borosilicate glass with four B to 15 Si (modelled as Si30B8O72), reaction Si-O + HF → Si-F + H-O of one molecule with one Si-O bond, at one 1.63 Å bond picked for a low transition state, with the attacked Si bonded to 4 O, and the leaving O to 2 Si at an angle of 133° to the bond
functional: PBE0-D3(BJ) on r2SCAN+rVV10 geometries
remark: the same calculation in r2SCAN+rVV10 missed its lab check on reaction energies; the glass is a bond-switching model
reaction energy (from the free gas and the empty glass, negative if favourable): -0.09 eV

α-Al2O3(0001) hydroxylated to 15.3 bridge-bonded OH per nm², ordered monolayer of the aminosilane C8H21NSi (O-H* + R-SiMe2(NMe2) → O-SiMe2R* + HNMe2, R = butyl), molecular coverage 2.56 nm⁻², 2 per periodic cell
functional: rev-vdW-DF2
number of gauche bonds in the tails: 0 per cell
mean number of bonds to the surface: 1 per molecule
mean bond length from the molecule's Si to the surface's O: 1.67 Å

polar orthorhombic (Pca21) HfO2 with Al on 6.25% of the cation sites and compensating vacancies on 1.56% of the O sites, clamped to the polar phase's (001) plane at -2% biaxial strain, in its own lowest orientation, one quasi-random Hf30Al2O63 cell
functional: r2SCAN+rVV10
mean Bader charge of Al: 2.59 e
mean Bader charge of Hf: 2.73 e
mean Bader charge of O: -1.38 e

monoclinic HfO2 in P21/c, F on O's site next to Sn on Hf's site, in its lowest form at each charge
functional: HSE06 hybrid DFT
remark: its two charges lie on unlike sites or axes; not checked against measurements
transition level above the valence band top at a hydrostatic volume change of -1.5% (+1/-1): 4.279 eV
transition level above the valence band top at a hydrostatic volume change of +1.5% (+1/-1): 4.008 eV
transition level above the valence band top at -2% biaxial strain in the (001) plane (+1/-1): 4.403 eV
transition level above the valence band top at +2% biaxial strain in the (001) plane (+1/-1): 3.881 eV
transition level above the valence band top at -1% strain under uniaxial stress along [100] (+1/-1): 4.215 eV
transition level above the valence band top at +1% strain under uniaxial stress along [100] (+1/-1): 4.057 eV

amorphous SiO2 structure of typical density obtained via bond-switching moves, one H2O molecule, at the bottleneck of one simulation cell, within a ring of 7 Si and 7 O, centered 2.37 Å from the nearest atom of the unperturbed glass, shortest contact H···O 1.72 Å
functional: transition-state theory on r2SCAN+rVV10
remark: not checked against measurements; the glass is a bond-switching model; uncertain by an order of magnitude or more; a real film may be far more permeable
log10 of the permeability in mol/(m s Pa) (that cell's, dilute gas, 200 °C): -17.3
log10 of the permeability in mol/(m s Pa) (that cell's, dilute gas, 400 °C): -16.7
log10 of the permeability in mol/(m s Pa) (that cell's, dilute gas, 900 °C): -15.9

LuHCl in R-3m, r2SCAN-relaxed structure
functional: LAK + Boltzmann transport with a constant mean free path
remark: the same calculation in r2SCAN missed its lab check; without dispersion, so weakly bound layers or chains may lie too far apart; a component's sign depends on the scattering that is assumed; so anisotropic that a polycrystal's value can lie far from the mean
ordinary weak-field Hall coefficient at 295 K (negative if electron-like) (field along a): -93.3 ×10⁻¹⁰ m³/C
ordinary weak-field Hall coefficient at 295 K (negative if electron-like) (field along c): -27.3 ×10⁻¹⁰ m³/C
ordinary weak-field Hall coefficient at 295 K (negative if electron-like) (averaged over directions): -71.3 ×10⁻¹⁰ m³/C

beta-trisilicon tetranitride, V_N-Al_Si pair, charge -1, spin 1/2, on the N site with 3 Si at a mean 1.73 Å, about Cs symmetry, nucleus: Al with 3 N at 1.87 to 1.89 Å, part of the defect, 2.72 Å from the atom with the most spin
functional: r2SCAN on HSE06 geometries
remark: the isotropic part lacks core polarization
isotropic ²⁷Al hyperfine coupling a: -45.4 MHz
axial ²⁷Al hyperfine coupling b (A∥ = a + 2b): 6.73 MHz

indium gallium oxide (amorphous, 1 In per 1 Ga), In atom (bonded to 4 O; to 5 O without the defect; 3.63 Å from the defect) at interstitial H (charge +1; as a hydroxyl; nearest metals Ga at 2.4 Å, In at 2.7 Å, Ga at 3.0 Å, Ga at 3.0 Å and In at 3.1 Å)
functional: r2SCAN meta-GGA
remark: such values missed their lab check, which had only other elements; a learned potential made the glass; the sign means little, as η is near 1
quadrupole coupling C_Q of ¹¹⁵In: -275 MHz
field-gradient asymmetry η: 0.90

the reaction SiClF2* → SiClF* + F* on Si-terminated tetragonal WSi2(112)
functional: RPBE//rev-vdW-DF2
remark: not checked against measurements
reaction energy (each species adsorbed separately): 0.01 eV

a-InGaZnO4 (cooling rate 270 K/ps), O atom (bonded to 1 In and 3 Zn; 2.82 Å from the defect) at interstitial H (charge -1; as H on metal; nearest metals Zn at 1.7 Å, In at 1.9 Å, Ga at 2.9 Å, In at 3.1 Å and Ga at 3.5 Å)
functional: r2SCAN meta-GGA
remark: not checked against measurements; a learned potential made the glass; usually not the lowest form at this charge; includes a lasting rearrangement of the glass; without the cell's charged background, about 0.2 eV higher per unit of positive charge; with the core hole its sign may differ
initial-state O 1s binding-energy shift (relative to its element's mean in the defect-free film): 0.00 eV
initial-state O 1s binding-energy shift (relative to the same atom without the defect): -0.16 eV

adsorbate-free Si(001)-(2x1), band of the rock of NH2 bonded to Si (one mode per cell) at the reacting site after the step NH3(g) → NH2* + H* (at the two atoms of one dimer (bare Si and bare Si)), computational cell 2.4 nm² in area
functional: DFT (PBEsol)
remark: not checked against measurements; the product may have lower forms
infrared intensity (per cell, field normal to the surface): 0.0 km/mol

dissociation step *CH3CH → *CH3 + *CH on the (0001) facet of Ru
functional: rev-vdW-DF2
remark: this method missed its lab check
activation barrier from the adsorbed reactant: 0.92 eV

AbA BcB AbA polytype of 3-layer WS2, stacking order: bottom → top, anions: uppercase, doping: symmetric dual gate, carrier temperature: 300 K, geometry: fixed
functional: rev-vdW-DF2
remark: not checked against measurements
share of the carriers on layer 1 from the bottom with 3×10¹³ holes per cm²: 0.23
share of the carriers on layer 2 from the bottom with 3×10¹³ holes per cm²: 0.54
share of the carriers on layer 3 from the bottom with 3×10¹³ holes per cm²: 0.23
share of the carriers on layer 1 from the bottom with 1×10¹³ holes per cm²: 0.21
share of the carriers on layer 2 from the bottom with 1×10¹³ holes per cm²: 0.59
share of the carriers on layer 3 from the bottom with 1×10¹³ holes per cm²: 0.21

La-doped wurtzite Al0.75Sc0.25N with La on 8.33% of cation sites, (0001) film, biaxial strain ε = +1%, one Al32Sc12La4N48 quasirandom cell, lowest-lying unconstrained +P to −P path found, 48 f.u.
functional: HSE06 on r2SCAN+rVV10 geometries
remark: not checked against measurements
switching barrier: 52.8 meV per formula unit

reaction Rh(CH2CHCH2)3(g) + 6 chd(g) → Rh(s) + 6 C6H6(g) + 3 CH3CHCH2(g) + 9/2 H2(g), chd: 1,3-cyclohexadiene
functional: ωB97M(2) with measured sublimation enthalpies
remark: the same calculation in ωB97M-V missed its lab check
reaction enthalpy at 298 K: -3.27 eV

aqueous deprotonation reaction [In(C2O4)(H2O)4]⁺ → [In(C2O4)(OH)(H2O)3] + H⁺, ligand, in any protonation state: oxalate
functional: DLPNO-CCSD(T)/CBS//B3LYP-D4 plus ωB97M-V/SMD solvation with no outer waters and a literature proton hydration energy
remark: the same calculation in ωB97M-V/SMD missed its lab check; the method's mean absolute error on like measurements is 4.4 log units
pKa at 25 °C: 1.5

aqueous cleavage of the Si-O bond of Si(OH)3-OB(OH)3⁻ (a cluster model of borosilicate glass) by HF with H3O⁺, 3 extra explicit H2O, [preassociated etchant] = 1 M, associative mechanism
functional: LC-ωPBE-D3(BJ)/SMD//B3LYP-D4
remark: this method missed its lab check
Gibbs energy of the reactant complex relative to the separated reactants (25 °C): -31.7 kJ/mol
Gibbs energy of the first transition state relative to the separated reactants (Si-F forms, 25 °C): 19.2 kJ/mol
Gibbs energy of the first intermediate relative to the separated reactants (adduct, 25 °C): 6.3 kJ/mol
Gibbs energy of the second intermediate relative to the separated reactants (adduct, 25 °C): -3.9 kJ/mol
Gibbs energy of the third transition state relative to the separated reactants (H transfer, 25 °C): 2.7 kJ/mol
Gibbs energy of the third intermediate relative to the separated reactants (adduct, 25 °C): -0.1 kJ/mol

the gas-phase reaction AlF3 + H2S → AlF2(SH) + HF
functional: r2SCAN-D4//PBE0-D3(BJ)
remark: not checked against measurements; the saddle lies below the separated products; the barrier from the reactants' complex may be much higher
activation enthalpy at 298 K (one step, from separated reactants): -15.4 kJ/mol

PtAl in P2_13, freestanding [100]-oriented nanowire, 0.48 nm in diameter,, modeled as a periodic Al3Pt3 cell of 6 atoms
functional: PBEsol on rescaled r2SCAN geometries
remark: not checked against measurements; partly reconstructed from the ideal cut
excess energy over the bulk crystal (0 K): 1.489 eV/atom
excess energy per nominal surface area (0 K): 1.97 J/m²

RhAl (rhodium aluminide) in Pm-3m, free-standing (110) nanofilm (thickness 0.63 nm), 3 ML, T = 300 K, I ∥ [001]
functional: r2SCAN meta-GGA
remark: not checked against measurements
ballistic conductance per width (Fermi level shifted by -0.2 eV): 6.06 G₀/nm
ballistic conductance per width (Fermi level shifted by -0.1 eV): 6.59 G₀/nm
ballistic conductance per width (Fermi level shifted by +0.1 eV): 6.87 G₀/nm
ballistic conductance per width (Fermi level shifted by +0.2 eV): 7.02 G₀/nm

MgF2 (magnesium difluoride) in P4_2/mnm, cleavage fracture on (100) planes, tetragonal rutile structure, split between adjacent fluorine planes spaced 0.49 Å apart
functional: r2SCAN meta-GGA
remark: on a k-mesh that may miss the band edges
calculated band gap (at a rigid opening of 1.05 Å): 7.17 eV
calculated band gap (at a rigid opening of 1.4 Å): 6.94 eV
calculated band gap (at a rigid opening of 1.9 Å): 6.72 eV
calculated band gap (at a rigid opening of 2.6 Å): 6.65 eV
calculated band gap (at a rigid opening of 3.6 Å): 6.74 eV

Cu (copper) in Fm-3m
functional: r2SCAN meta-GGA
lattice constant a: 3.5757 Å
experiment: a = 3.61 Å (fcc, 298 K)

SiMe4 adsorbed on hydroxylated anatase TiO2(001), with 4.7 terminal OH per nm², molecular adsorption, coverage 0.78 nm⁻²
functional: HSE06-D3//r2SCAN+rVV10
remark: not checked against measurements; the real surface's reconstruction is left out
adsorption energy (negative if bound): -0.59 eV

gas-phase reaction TeH(iPr) → Te + C3H8
functional: transition-state theory on ωB97M(2)//PBE0-D3(BJ)
remark: not checked against measurements; the products need a change of spin
log10 of the high-pressure rate constant in s⁻¹ (200 °C): -4.6
log10 of the high-pressure rate constant in s⁻¹ (300 °C): -1.5
log10 of the high-pressure rate constant in s⁻¹ (400 °C): 0.7

polar orthorhombic (Pca21) Hf0.5Zr0.5O2, (111) film at -1% biaxial strain, one quasi-random Hf16Zr16O64 cell, single domain, axis 1 the long one and 3 along the polarization as counted from fluorite
functional: DFT-LDA
remark: not checked against measurements
piezoelectric constant e33: -1.81 C/m²
piezoelectric constant e31: -1.09 C/m²
piezoelectric constant e32: -1.56 C/m²
piezoelectric constant e15: -0.14 C/m²
piezoelectric constant e24: 0.75 C/m²

Al in Fm-3m, Si-F pair (Si on Al's site and F off-centre on a vacant Al site), 108-site supercell
functional: r2SCAN meta-GGA
remark: this method missed its lab check on indium's pairs in Cu and Ag; may include binding to the vacancy beside F
binding energy (of the most stable configuration found, positive if they attract): 0.112 eV

polar o-HfO2 with 6.25% of the cations replaced by Pb and 3.12% of the O sites left vacant as compensation, no applied stress, random alloy modelled by one Hf30Pb2O62 SQS, single-domain, axis convention: 1 the longest axis, 3 parallel to P on the fluorite-referenced branch
functional: r2SCAN meta-GGA
remark: not checked against measurements
piezoelectric constant e33: -1.16 C/m²
piezoelectric constant e31: -1.88 C/m²
piezoelectric constant e32: -1.62 C/m²
piezoelectric constant e15: -0.32 C/m²
piezoelectric constant e24: 0.53 C/m²

bromine adatom layer on the aluminum-terminated Al3Ta(110) surface, slab area 1.4 × 10⁻¹⁴ cm² per cell
functional: optB88-vdW//rev-vdW-DF2
remark: not checked against measurements; lies above a mixture of thinner and denser layers in rev-vdW-DF2
mean formation energy per adsorbate (5.7 per nm², against Br2(g)): -1.95 eV

TiN (titanium(III) nitride) in Fm-3m, I interstitial migration, at rest I takes a site of N and pushes that atom out, under 1 bar of I2, as if the solution stayed dilute and no compound formed
functional: RPBE + harmonic transition-state theory on rescaled r2SCAN geometries and vibrations
remark: not checked against measurements; the small cell strains the interstitial, raising its energy; the small cell strains the saddle, raising its energy; a lower path may have been missed
log10 of the permeability in atoms/(m s) (100 °C): -222.0
log10 of the permeability in atoms/(m s) (400 °C): -115.3
log10 of the permeability in atoms/(m s) (800 °C): -65.7

elementary step *BI → *B + *I on Mo(110)
functional: rev-vdW-DF2
remark: this method missed its lab check; no saddle was found on the path
energy of the proposed path's top above the adsorbed reactant: 0.00 eV

unsupported ultrathin film of rutile-phase SnO2 (P42/mnm) consisting of 4 cation planes parallel to (110), 2×1 lateral supercell (A = 43 Å²), top and bottom surfaces each carrying 1 NH3
functional: r2SCAN+rVV10
remark: not checked against measurements
surface stress along the cell's 6.40 Å edge (positive if tensile): 2.54 N/m
surface stress perpendicular to the cell's 6.40 Å edge (positive if tensile): -0.13 N/m
magnitude of the shear surface stress along the cell's 6.40 Å edge: 0.00 N/m

Ta((CH3)3CN)(N(CH3)2)2(NH) adsorbed on N-terminated ε-TaN(10-11)
functional: rev-vdW-DF2
net Bader charge on the adsorbate: -0.67 e
work function change on adsorption (one adsorbate per 1.96 nm²): -0.56 eV
highest harmonic wavenumber of the adsorbate: 3228 cm-1